Computed values

## clean W(110) surface, tetrakis(dimethylamido)hafnium adsorbed on a full inhibitor layer of acetone (bound by acetone → C3H5O* + ½ H2; 4.7 per nm²), at a gas pressure of 10 Pa, in a 1.48 nm² simulation cell
transition-state theory on r2SCAN+rVV10 results
remark: not checked against measurements; with estimated vibrations
log10 of the equilibrium site occupancy (fraction of sites) by the intact molecule at 250 °C, neglecting reactions: -8.3

## amorphous HfO2 slab terminated by 6.7 F per nm², reaction MoCl5 → MoCl4* + Cl*, 1.19 nm² of surface per supercell
rev-vdW-DF2//r2SCAN+rVV10 results
remark: r2SCAN+rVV10 missed its lab check on barriers; a lower path may exist; one patch of a glass that a learned potential made; the slab has a lower form
ETS − EIS, with the adsorbed state as initial state (IS): 0.13 eV
ETS relative to the separated reactants: -1.22 eV

## NH2/H-terminated Si(100)-(2×1) (one of each per dimer, all NH2 on the same side of the dimer row), reaction N-H* + MoO2Cl2 → N-MoO2Cl* + HCl, at a gas pressure of 10 Pa, in a 1.18 nm² simulation cell
transition-state theory on HSE06-D3(BJ)//r2SCAN+rVV10 results
remark: r2SCAN+rVV10 missed its lab check on sticking probabilities
activation energy of the reaction from the adsorbed state, from the local Arrhenius slope at 250 °C: 0.41 eV
common logarithm of the forward reaction rate coefficient (per second, from the adsorbed state) at 250 °C: 8.9
log10 of the reaction probability at 250 °C: -0.1

## clean CoSi2(111) surface with Si-Co-Si trilayer termination, tricarbonyl(trimethylenemethane)ruthenium adsorbed on a full inhibitor layer of (dimethylamino)trimethylsilane (bound by SiMe3(NMe2) → SiC5H14N* + H*; 2.7 per nm²), less one molecule per cell,, 1.10 nm² of surface per supercell
transition-state theory on rev-vdW-DF2//r2SCAN+rVV10 results
remark: not checked against measurements; with estimated vibrations
Arrhenius E_des for intact molecular desorption at 250 °C: 0.53 eV
decadic logarithm of the molecular desorption rate constant in s⁻¹ at 150 °C: 11.2
decadic logarithm of the molecular desorption rate constant in s⁻¹ at 250 °C: 12.4

## bare Cu(111), reaction [C3H7O]* + Ru(EtCp)2 → EtCp* + [C3H7O]Ru(EtCp) (Ru(EtCp)2 = bis(ethylcyclopentadienyl)ruthenium) at a full inhibitor layer of isopropanol (bound by iPrOH → C3H7O* + ½ H2; 3.4 per nm²), 1.48 nm² cell
optB88-vdW//r2SCAN+rVV10 results
remark: not checked against measurements
net reaction energy with reactants and products at infinite separation: 2.36 eV

## amorphous SiO2 with 4.1 OH per nm², H2O adsorbed on a full inhibitor layer of octylphosphonic acid (bound by OctPO3H2 + OH* → PC8H18O3* + H2O; 4.1 per nm²), 1.45 nm² cell, gas at 10 Pa
transition-state theory on rev-vdW-DF2//r2SCAN+rVV10 results
remark: r2SCAN+rVV10 missed its lab check on layers' densities and losses; one patch of a glass that a learned potential made; the reference surface relaxed to a lower form; the slab has a lower form
log10 of the equilibrium site occupancy (fraction of sites) by the intact molecule at 250 °C, neglecting reactions: -5.3

## model Ru native oxide: disordered RuO2 overlayer on Ru(0001), 3.8 OH per nm², tetrakis(dimethylamido)zirconium adsorbed, at a gas pressure of 10 Pa, in a 1.57 nm² simulation cell
transition-state theory on optB88-vdW//r2SCAN+rVV10 results
remark: not checked against measurements; includes a change of the surface's moments; includes a rearrangement of the surface; its electronic state is in doubt; one patch of a glass that a learned potential made
log10 of the equilibrium site occupancy (fraction of sites) by the intact molecule at 250 °C, neglecting reactions: 0.0

## clean TiN(100), reaction [C4H9S]* + AlH3(NMe3) → H* + [C4H9S]AlH2(NMe3) (AlH3(NMe3) = trihydrido(trimethylamine)aluminium) at a full inhibitor layer of butanethiol (bound by BuSH → C4H9S* + ½ H2; 5.6 per nm²), less one molecule per cell,, at a gas pressure of 10 Pa, in a 1.78 nm² simulation cell
transition-state theory on rev-vdW-DF2//r2SCAN+rVV10 results
remark: not checked against measurements; from a constrained structure, not a true saddle; its electronic state is in doubt; the products lie above the transition state; the reference layer relaxed to a lower form; the top may be a constrained point on the way into the layer; with estimated vibrations
activation energy of the reaction from the adsorbed state, from the local Arrhenius slope at 250 °C: 0.61 eV
common logarithm of the forward reaction rate coefficient (per second, from the adsorbed state) at 250 °C: 6.2

## bare Mo(110), reaction Mo(CO)6 → Mo(CO)6* (between the inhibitors) at a full inhibitor layer of C6H6 (bound by C6H6 → C6H5* + ½ H2; 2.6 per nm²), 1.54 nm² cell, gas at 10 Pa
transition-state theory on rev-vdW-DF2//r2SCAN+rVV10 results
remark: not checked against measurements; from a constrained structure, not a true saddle; the inhibitors move aside, over an unknown barrier; the top is only an upper limit; the top may be a constrained point on the way into the layer; with estimated vibrations
log10 of the net turnover frequency in s⁻¹ at 150 °C, neglecting competing reactions: -7.3
log10 of the net turnover frequency in s⁻¹ at 250 °C, neglecting competing reactions: -6.5
log10 of the net turnover frequency in s⁻¹ at 350 °C, neglecting competing reactions: -6.0

## NH2/NH-terminated amorphous Si3N4 (4.3 NH2/nm², 4.3 NH/nm²), reaction N-H* + MoCp2H2 → N-MoH(C5H5)2* + H2 (MoCp2H2 = bis(cyclopentadienyl)dihydridomolybdenum) at a full inhibitor layer of acetic acid (bound by AcOH + NH2* → C2H3O2* + NH3; 4.3 per nm²), less one molecule per cell,, 1.16 nm² of surface per supercell
ωB97M-V//r2SCAN+rVV10 results
remark: not checked against measurements; a structure isn't fully relaxed; from a constrained structure, not a true saddle; its edge-sharing tetrahedra may be unusually reactive; one patch of a glass that a learned potential made; the slab has a lower form
ETS relative to the separated reactants: 2.67 eV
ETS − EIS, with the adsorbed state as initial state (IS): 3.68 eV
ETS(inhibited) − ETS(uninhibited), each at its best site: 0.64 eV

## bare Rh(111), reaction [C4H9S]* + Ru(EtCp)2 → EtCp* + [C4H9S]Ru(EtCp) (Ru(EtCp)2 = bis(ethylcyclopentadienyl)ruthenium) at a full inhibitor layer of butanethiol (bound by BuSH → C4H9S* + ½ H2; 7.0 per nm²), 0.99 nm² cell
optB88-vdW//r2SCAN+rVV10 results
remark: not checked against measurements; a structure isn't fully relaxed; a surface atom is drawn up, over an unknown barrier; an inhibitor lifts off the surface, over an unknown barrier; from a constrained structure, not a true saddle; its electronic state is in doubt; r2SCAN+rVV10's magnetism here may be an artefact
ETS relative to the separated reactants: 3.92 eV
ETS − EIS, with the adsorbed state as initial state (IS): 4.75 eV

## bare c-TaN(100) (distorted), reaction [C2H5O]* + HfCl4 → Cl* + [C2H5O]HfCl3 at a full inhibitor layer of ethanol (bound by EtOH → C2H5O* + ½ H2; 7.8 per nm²), 1.54 nm² of surface per supercell
r2SCAN+rVV10 results
remark: not checked against measurements; a structure isn't fully relaxed; from a constrained structure, not a true saddle; its electronic state is in doubt; the ideal slab's distortion is peculiar to this cell
ETS relative to the separated reactants: 4.33 eV
ETS − EIS, with the adsorbed state as initial state (IS): 4.70 eV

## clean Ir(111) surface, full inhibitor layer of butanethiol (bound by BuSH → C4H9S* + ½ H2), 1.59 nm² supercell, coverage of 5.7 molecules/nm²
r2SCAN+rVV10 results
maximum gap diameter in the layer after loss of its most weakly bound molecule: 2.3 Å
vdW surface coverage fraction: 0.99
largest opening diameter: 0.5 Å
mean z_top of the molecules above the surface: 7.6 Å

## clean Ru(0001) surface, reaction Hf(MeCp)2Me(OMe) → C14H19HfO* + H* (by C-H scission; Hf(MeCp)2Me(OMe) = methoxo(methyl)bis(methylcyclopentadienyl)hafnium), 1.01 nm² of surface per supercell
RPBE//r2SCAN+rVV10 results
remark: r2SCAN+rVV10 missed its lab check on barriers; crowded by its periodic images; other bonds change too
ETS relative to the separated reactants: 1.51 eV

## amorphous InGaZnO4 with 6.9 OH/nm², reaction [C6H5N]H* + Ru(EtCp)2 → [C6H5N]Ru(EtCp)* + EtCpH (Ru(EtCp)2 = bis(ethylcyclopentadienyl)ruthenium) at a full inhibitor layer of aniline (bound by aniline + OH* → C6H6N* + H2O; 4.3 per nm²), less one molecule per cell,, at a gas pressure of 10 Pa, in a 1.16 nm² simulation cell
transition-state theory on r2SCAN+rVV10 results
remark: not checked against measurements; a higher saddle may lie on the way; crowded by its periodic images; one patch of a glass that a learned potential made; the slab has a lower form; with estimated vibrations
log10(ν / s⁻¹) of the reaction out of the adsorbed state at 250 °C: 12.7
common logarithm of the forward reaction rate coefficient (per second, from the adsorbed state) at 250 °C: -27.4

## GaN(0001), with OH on three in four of the top Ga atoms and H2O on the rest, reaction O-H* + Hf(NMe2)4 → O-Hf(NMe2)3* + HNMe2 (with further changes of bonds; Hf(NMe2)4 = tetrakis(dimethylamido)hafnium), 1.05 nm² cell
rev-vdW-DF2//r2SCAN+rVV10 results
remark: not checked against measurements; other bonds change too; the polar slab has an unscreened field; the slab has a lower form
net reaction energy with reactants and products at infinite separation: -3.57 eV

## amorphous MoO3 with 4.1 OH/nm² (model of the native oxide on Mo), MoCl5 adsorbed on a full inhibitor layer of (dimethylamino)trimethylsilane (bound by SiMe3(NMe2) + H* → SiC3H9* + C2H7N; 2.7 per nm²), less one molecule per cell,, 1.46 nm² of surface per supercell
transition-state theory on r2SCAN+rVV10 results
remark: not checked against measurements; one patch of a glass that a learned potential made; with estimated vibrations
Arrhenius E_des for intact molecular desorption at 400 °C: 1.05 eV
log10 of the prefactor of molecular desorption in s⁻¹ at 400 °C: 17.4
decadic logarithm of the molecular desorption rate constant in s⁻¹ at 250 °C: 7.3
decadic logarithm of the molecular desorption rate constant in s⁻¹ at 400 °C: 9.5
decadic logarithm of the molecular desorption rate constant in s⁻¹ at 550 °C: 11.0

## amorphous Al2O3 with 7.2 OH/nm², reaction O-H* + WCl5 → O-WCl4* + HCl at a full inhibitor layer of acetylacetone (enol) (bound by Hacac + OH* → C5H7O2* + H2O; 3.6 per nm²), less one molecule per cell,, at a gas pressure of 10 Pa, in a 1.11 nm² simulation cell
transition-state theory on rev-vdW-DF2//r2SCAN+rVV10 results
remark: not checked against measurements; a product has no bond to the surface, and might desorb; a surface atom is drawn up, over an unknown barrier; from a constrained structure, not a true saddle; one patch of a glass that a learned potential made; the slab has a lower form; the top may be a constrained point on the way into the layer; with estimated vibrations
log10 of the net turnover frequency in s⁻¹ at 250 °C, neglecting competing reactions: 2.5
log10 of the net turnover frequency in s⁻¹ at 400 °C, neglecting competing reactions: 1.7
log10 of the net turnover frequency in s⁻¹ at 550 °C, neglecting competing reactions: 1.3

## hydroxylated wurtzite ZnO(0001), with 5.6 bridging OH per nm², tricarbonyl(2,3-dimethylbutadiene)ruthenium adsorbed, 1.08 nm² cell
transition-state theory on ωB97M-V//r2SCAN+rVV10 results
remark: not checked against measurements; a lower, reacted state exists; the polar slab has an unscreened field
Arrhenius E_des for intact molecular desorption at 250 °C: 0.74 eV
decadic logarithm of the molecular desorption rate constant in s⁻¹ at 150 °C: 9.1
decadic logarithm of the molecular desorption rate constant in s⁻¹ at 250 °C: 10.8
decadic logarithm of the molecular desorption rate constant in s⁻¹ at 350 °C: 11.9
decadic logarithm of the molecular desorption rate constant in s⁻¹ at 450 °C: 12.7

## clean TiC(100), tricarbonyl(2,3-dimethylbutadiene)ruthenium adsorbed, 1.21 nm² of surface per supercell
transition-state theory on optB88-vdW//r2SCAN+rVV10 results
remark: not checked against measurements
Arrhenius E_des for intact molecular desorption at 250 °C: 1.73 eV
decadic logarithm of the molecular desorption rate constant in s⁻¹ at 150 °C: 0.7
decadic logarithm of the molecular desorption rate constant in s⁻¹ at 250 °C: 4.7
decadic logarithm of the molecular desorption rate constant in s⁻¹ at 350 °C: 7.4
decadic logarithm of the molecular desorption rate constant in s⁻¹ at 450 °C: 9.3

## bare tetragonal W2N(001), β-Mo2N-type, reaction MoO2Cl2 → MoO2Cl* + Cl* at a full inhibitor layer of (dimethylamino)trimethylsilane (bound by SiMe3(NMe2) → SiC5H14N* + ½ H2; 2.0 per nm²), 1.46 nm² of surface per supercell
r2SCAN+rVV10 results
remark: not checked against measurements; its electronic state is in doubt; the slab has a lower form
E(adsorbed products) − E(separated reactants): -6.10 eV

## clean Ta(110) surface, Mo(CO)6 adsorbed, 1.23 nm² of surface per supercell
r2SCAN+rVV10 results
remark: a bond of the adsorbed molecule is much longer than in the gas
adsorption energy for molecular (undissociated) adsorption, negative if favorable: -8.77 eV

## Cu2O(100) with bridging OH at an areal density of 5.6/nm², standing in for copper's native oxide, reaction O-H* + MoO2(acac)2 → O-MoO2(acac)* + Hacac (MoO2(acac)2 = bis(acetylacetonato)dioxomolybdenum), at a gas pressure of 10 Pa, in a 1.43 nm² simulation cell
transition-state theory on r2SCAN+rVV10 results
remark: this method missed its lab check on sticking probabilities; a lower path may exist; a structure isn't fully relaxed; crowded by its periodic images; the saddle covers only part of the step
log10 of the net turnover frequency in s⁻¹ at 150 °C, neglecting competing reactions: 3.9
log10 of the net turnover frequency in s⁻¹ at 250 °C, neglecting competing reactions: 4.0
log10 of the net turnover frequency in s⁻¹ at 350 °C, neglecting competing reactions: 3.4
log10 of the net turnover frequency in s⁻¹ at 450 °C, neglecting competing reactions: 2.5

## NiSi(010) (bare, space group Pnma, shortest axis b), reaction Hf(NMe2)4 → C8H23HfN4* + H* (by C-H scission; Hf(NMe2)4 = tetrakis(dimethylamido)hafnium) at a full inhibitor layer of butanethiol (bound by BuSH → C4H9S* + H*; 4.4 per nm²), less one molecule per cell,, 1.13 nm² of surface per supercell
r2SCAN+rVV10 results
remark: the inhibitors move aside, over an unknown barrier; the reference layer relaxed to a lower form; the slab has a lower form
reacting C-H distance at the transition state: 2.15 Å
reacting H-Ni distance at the transition state: 1.60 Å
reacting C-Si distance at the transition state: 3.44 Å